First-principles data

With r2SCAN, we obtain for an Y-on-In substitution (Y_In) in InN (indium(III) nitride) a d_NN(Y–N) at q = 0 of 2.24 Å and a Δr(Y) from the lattice site, q = 0 of 0.03 Å.
With r2SCAN, we obtain for an Y-on-Ta substitution (Y_Ta) in anosovite-type tantalum(V) nitride (substitutional on Wyckoff letter c (multiplicity 4), nitrogen coordination number 6, mean neighbour distance 2.08 Å) (remark: this charge state isn't settled) a d_NN(Y–N) at q = +4 of 2.23 Å, a Δr(Y) from the lattice site, q = +4 of 2.39 Å, a d_NN(Y–N) at q = +3 of 2.19 Å, a Δr(Y) from the lattice site, q = +3 of 0.17 Å, a d_NN(Y–N) at q = +2 of 2.27 Å and a Δr(Y) from the lattice site, q = +2 of 0.27 Å.